DFT results

AlGaAsSb (R3m, no. 160), (0001) biaxial strain, ε = +0.8%
functional: MACE-MPA-0 (machine-learned potential)
remark: without LO-TO splitting
highest-frequency Γ mode without LO–TO splitting: 297 cm⁻¹

Sn2HfNbO6 (Fm-3m)
functional: MACE-MPA-0 (machine-learned potential)
remark: without LO-TO splitting
highest-frequency Γ mode without LO–TO splitting: 713 cm⁻¹